First-principles data

1. hydroxylated monoclinic HfO2 (-111) facet with 2.3 terminal OH and 2.3 μ-OH groups per nm², Hf atom (in C5H5Hf; bonded to 5 C, and to 3 O of the surface) of the adsorbed product of the step O-H* + (O)2Hf(C5H5)(NMe2)* → (O)3Hf(C5H5)* + HNMe2 (earlier: HfCp(NMe2)3 binds at O-H and loses NMe2 as HNMe2, then the grafted group loses NMe2 as HNMe2 to another O-H), coverage = 0.76/nm2: PBEsol ΔSCF on r2SCAN+rVV10 geometries (remark: its lab check passed, but had no case like this; its calibration, in a metal, may not carry over; the product may have lower forms; less sure for a transition metal in a compound) Hf 4f7/2 core-electron binding energy (CEBE) from the adsorbate-free substrate's vacuum level on a scale anchored to one measured line 20.94 eV